Calculated properties

Crystal	System	Theory	Remark	Result
amorphous In-Ga-Zn-O (In:Ga:Zn = 4:2:3)	Zn atom (bonded to 4 O; to 5 O without the defect; 3.41 Å from the defect) at an O vacancy (charge +2; the missing O was bonded to 2 In and 1 Zn; nearest metals Zn at 2.0 Å, In at 2.4 Å, In at 2.6 Å, In at 3.1 Å and Zn at 3.1 Å)	LAK on r²SCAN geometries	such values missed their lab check; a learned potential made the glass	⁶⁷Zn NMR quadrupolar coupling parameter C_Q 19.4 MHz
amorphous indium-zinc oxide (1:1 In:Zn)	Zn atom (bonded to 4 O; 3.30 Å from the defect) at interstitial H (charge -1; as H on metal; nearest metals Zn at 1.7 Å, Zn at 1.8 Å, In at 2.2 Å, Zn at 3.3 Å and Zn at 3.3 Å)	LAK on r²SCAN geometries	such values missed their lab check; a learned potential made the glass; usually not the lowest form at this charge; includes a lasting rearrangement of the glass	⁶⁷Zn NMR quadrupolar coupling parameter C_Q 21.1 MHz
a-InGaZnO<sub>4</sub> (low density, 5.53 g/cc)	Zn atom (bonded to 3 O; to 4 O without the defect; 1.82 Å from the defect) at an O vacancy (charge 0; the missing O was bonded to 2 Ga and 2 Zn; nearest metals Ga at 1.2 Å, Zn at 1.8 Å, Zn at 1.9 Å, Ga at 2.6 Å and Ga at 2.9 Å)	LAK on r²SCAN geometries	such values missed their lab check; a learned potential made the glass	⁶⁷Zn NMR quadrupolar coupling parameter C_Q 15.4 MHz
amorphous indium-zinc oxide (1:3 In:Zn)	Zn atom (bonded to 4 O at 1.92 to 2.08 Å), pristine structure from quench run 1	r²SCAN	such values missed their lab check; a learned potential made the glass	⁶⁷Zn NMR quadrupolar coupling parameter C_Q 24.4 MHz; asymmetry parameter η of the electric field gradient tensor 0.69
amorphous In-Ga-Zn-O (In:Ga:Zn = 10:1:1)	Zn atom (bonded to 4 O at 1.87 to 2.20 Å), pristine structure from quench run 1	r²SCAN with semicore states	such values missed their lab check; a learned potential made the glass	⁶⁷Zn NMR quadrupolar coupling parameter C_Q 48.2 MHz
amorphous In-Ga-Zn-O (In:Ga:Zn = 2:1:1)	Zn atom (bonded to 4 O; 2.42 Å from the defect) at interstitial H (charge +1; as a hydroxyl; nearest metals Zn at 2.2 Å, Ga at 2.4 Å, Zn at 2.4 Å, In at 2.6 Å and In at 2.8 Å)	r²SCAN	such values missed their lab check; a learned potential made the glass; the sign means little, as η is near 1	⁶⁷Zn NMR quadrupolar coupling parameter C_Q -13.7 MHz; asymmetry parameter η of the electric field gradient tensor 0.95
amorphous In-Zn oxide (In:Zn = 1:5)	Zn atom (bonded to 4 O; 3.64 Å from the defect) at interstitial H (charge +1; as a hydroxyl; nearest metals Zn at 2.4 Å, Zn at 2.5 Å, Zn at 2.5 Å, Zn at 2.6 Å and Zn at 2.7 Å)	HSE06 on r²SCAN geometries	such values missed their lab check; a learned potential made the glass; includes a lasting rearrangement of the glass	⁶⁷Zn NMR quadrupolar coupling parameter C_Q 25.4 MHz
amorphous In-Ga-Zn-O (In:Ga:Zn = 1:3:2)	Zn atom (bonded to 4 O at 1.97 to 2.04 Å), pristine structure from quench run 7	LAK on r²SCAN geometries	such values missed their lab check; a learned potential made the glass	⁶⁷Zn NMR quadrupolar coupling parameter C_Q 40.6 MHz
amorphous In-Ga-Zn-O (In:Ga:Zn = 1:1:2)	Zn atom (neighbours O at 1.92, 1.93 and 2.04 Å; H at 1.70 Å; nearest metal Zn at 2.94 Å; 1.7 Å from the defect) at an O vacancy holding two H (charge 0; as two H on metals; the missing O was bonded to 2 In and 2 Zn; nearest metals Zn at 2.1 Å, Zn at 2.2 Å, In at 2.2 Å, In at 2.5 Å and Zn at 3.5 Å)	LAK on r²SCAN geometries	such values missed their lab check; a learned potential made the glass	⁶⁷Zn NMR quadrupolar coupling parameter C_Q 14.4 MHz; asymmetry parameter η of the electric field gradient tensor 0.58
amorphous In-Ga-Zn-O (In:Ga:Zn = 5:1:3)	Zn atom (bonded to 4 O; 3.85 Å from the defect) at an O vacancy holding two H (charge +2; as one H on metal and a hydroxyl; the missing O was bonded to 3 In and 1 Ga; nearest metals Ga at 1.8 Å, In at 2.3 Å, In at 2.3 Å, In at 2.3 Å and In at 3.5 Å)	LAK on r²SCAN geometries	such values missed their lab check; a learned potential made the glass	⁶⁷Zn NMR quadrupolar coupling parameter C_Q 26.7 MHz
amorphous In-Zn oxide (In:Zn = 5:1)	Zn atom (bonded to 5 O; 2.87 Å from the defect) at an O vacancy holding one H (charge +1; as H on metal; the missing O was bonded to 4 In; nearest metals In at 2.2 Å, In at 2.3 Å, In at 2.5 Å, In at 2.7 Å and Zn at 2.9 Å)	r²SCAN	such values missed their lab check; a learned potential made the glass; the sign means little, as η is near 1	⁶⁷Zn NMR quadrupolar coupling parameter C_Q 24.7 MHz; asymmetry parameter η of the electric field gradient tensor 0.95
amorphous indium-zinc oxide (2:1 In:Zn)	Zn atom (bonded to 4 O; 3.39 Å from the defect) at an O vacancy holding two H (charge +2; as one H on metal and a hydroxyl; the missing O was bonded to 2 In and 2 Zn; nearest metals In at 2.0 Å, Zn at 2.1 Å, In at 2.7 Å, Zn at 3.3 Å and Zn at 3.4 Å)	HSE06 on r²SCAN geometries	such values missed their lab check; a learned potential made the glass	⁶⁷Zn NMR quadrupolar coupling parameter C_Q 32.1 MHz
amorphous In-Ga-Zn-O (In:Ga:Zn = 2:3:1)	Zn atom (bonded to 4 O; 3.82 Å from the defect) at an O vacancy (charge +2; the missing O was bonded to 1 In and 2 Ga; nearest metals Ga at 2.2 Å, In at 2.3 Å, Ga at 2.4 Å, Ga at 3.4 Å and Zn at 3.5 Å)	r²SCAN	such values missed their lab check; a learned potential made the glass	⁶⁷Zn NMR quadrupolar coupling parameter C_Q 12.9 MHz; asymmetry parameter η of the electric field gradient tensor 0.29
amorphous In-Ga-Zn-O (In:Ga:Zn = 2:1:2)	Zn atom (bonded to 4 O; 3.30 Å from the defect) at interstitial H (charge -1; as H on metal; nearest metals In at 1.9 Å, In at 2.0 Å, Zn at 3.1 Å, Zn at 3.3 Å and Zn at 3.5 Å)	LAK on r²SCAN geometries	such values missed their lab check; a learned potential made the glass; usually not the lowest form at this charge; includes a lasting rearrangement of the glass	⁶⁷Zn NMR quadrupolar coupling parameter C_Q 24.5 MHz
amorphous In-Ga-Zn oxide (In:Ga:Zn = 3:1:2)	Zn atom (bonded to 4 O; 3.58 Å from the defect) at an O vacancy (charge 0; the missing O was bonded to 2 In and 1 Ga; nearest metals Ga at 1.5 Å, In at 1.8 Å, In at 2.5 Å, Ga at 3.4 Å and Zn at 3.5 Å)	r²SCAN	such values missed their lab check; a learned potential made the glass; the sign means little, as η is near 1	⁶⁷Zn NMR quadrupolar coupling parameter C_Q 18.5 MHz; asymmetry parameter η of the electric field gradient tensor 0.93
amorphous In-Ga-Zn-O (In:Ga:Zn = 1:1:4)	Zn atom (bonded to 4 O; 3.64 Å from the defect) at an O vacancy holding one H (charge -1; as H on metal; the missing O was bonded to 1 Ga and 3 Zn; nearest metals Ga at 1.7 Å, Zn at 2.0 Å, Zn at 2.5 Å, Zn at 2.6 Å and Zn at 3.3 Å)	r²SCAN	such values missed their lab check; a learned potential made the glass; it may ionize in a larger cell; metals trap two of the electrons, and in HSE06 such forms are almost never as stable as charge +1; includes a lasting rearrangement of the glass; the sign means little, as η is near 1	⁶⁷Zn NMR quadrupolar coupling parameter C_Q 11.7 MHz; asymmetry parameter η of the electric field gradient tensor 0.91